DFT results

formula; symmetry; system; functional; remark; substitutional energy [eV]
Hf3Ge2; P4/mbm; Fe substituting for Ge, 1 in 12; r2SCAN meta-GGA; -; 2.50
Bi4Si3O12; I-43d; Ir substituting for Si, 1 in 6; WC; doubtful: it includes the strain energy of another functional's geometry; 9.07
wurtz-stannite CdAg2SiS4; -; chlorine incorporated on the sulfur sublattice (Cl_S) (site 1 of 3), 1 in 16; TM; doubtful: it includes the strain energy of another functional's geometry; 1.12
HfTaSe3Te; P3m1; I substituting for Te, 1 in 4; HSE06+D3(BJ); doubtful: it includes the strain energy of another functional's geometry; -0.73
monoclinic Zn5MgSSe5; Cm; antimony incorporated on the zinc sublattice (Sb_Zn) (site 1 of 5), 1 in 15; DFT (PBEsol); -; 2.86
BaSiP2O8; C2/m; Ge substituting for Si, 1 in 4; DFT (PBEsol); -; 3.25
tetragonal InAuPt6; P4/mmm; gallium incorporated on the platinum sublattice (Ga_Pt) (next to 4 Au and 8 Pt), 1 in 24; PET-OMat-S (machine-learned potential); -; -1.19
tetragonal TiScSi; P4/nmm; tantalum incorporated on the titanium sublattice (Ta_Ti), 1 in 8; r2SCAN meta-GGA; -; 0.14
monoclinic YBaF5; C2/c; lanthanum incorporated on the yttrium sublattice (La_Y), 1 in 4; r2SCAN meta-GGA; -; 0.34
paratellurite (tellurium(IV) oxide); -; chromium incorporated on the tellurium sublattice (Cr_Te), 1 in 8; r2SCAN+rVV10; doubtful: it includes the strain energy of another functional's geometry; -1.52
monoclinic Pt4SrP6; C2/c; silicon incorporated on the phosphorus sublattice (Si_P) (site 3 of 3), 1 in 24; r2SCAN+SOC; -; 1.01
BaAu3Ge; C2/m; Zn substituting for Au (4-fold site), 1 in 18; r2SCAN meta-GGA; -; 0.35